DFT results

TPSS gives scandium aluminum nitride (ScAlN₂) (R3̄m) (biaxially strained by +2% in the (112̄0) plane, cell otherwise fixed) a calculated Eg (direct) of 2.594 eV. SevenNet-0+D3(BJ) (machine-learned potential) gives Ga₈Te₃Se₃S₂ (Cm) (uniaxially strained by +1.5% along [010]) a volume per atom of 26.1 Å³/atom. DFT (PBEsol) gives NaTlSb₂S₄ (C2/m) an enthalpy of formation of -0.51 eV atom⁻¹. DFT (PBE) gives LaCuOSe (P4/nmm) (-1% biaxial strain in the (110) plane) (remark: doubtful) a direction-averaged in-plane stress σip (positive for tension) of -1.312 GPa.